DFT results

Ge2TeSe in R3m | HSE06 hybrid DFT | calculated Eg 0.62 eV
trigonal indium(III) arsenide in P3m1 | DFT (PBEsol) | lattice constant a 4.298 angstrom | lattice parameter c 7.062 angstrom
TiNbRu2, (110) film, about 9 Å thick, with Pt for the outermost Ru | r2SCAN meta-GGA | vacuum work function 4.21 eV
monoclinic HfZrS4 in C2/m | PBE+D3(BJ) | lattice constant a 13.07 angstrom | unit-cell parameter b 3.617 angstrom | lattice parameter c 12.52 angstrom | mass density 5.087 g cm⁻³ | mean nearest-neighbor separation 2.541 angstrom | lattice parameter β (conventional cell) 118.6 °
pseudobrookite ferric titanate(001) slab, 15.2 Å film | DFT (PBE) (remark: not the ground state) | vacuum work function 5.03 eV
cubic perovskite cesium magnesium fluoride | PET-MAD-S 1.6 (machine-learned potential) | atomic volume 14.7 Å³/atom
rhombohedral InGaO3(0001) slab in R-3, 14.3 Å film | DFT (PBE) | mean nearest-neighbor separation 2.011 angstrom | slab thickness between the outermost nuclei 12.23 angstrom | min. internuclear distance 1.942 angstrom
monoclinic BiSb2AsSeTe5 in Cm | PBE+D3(BJ) | atomic volume 30.2 Å³/atom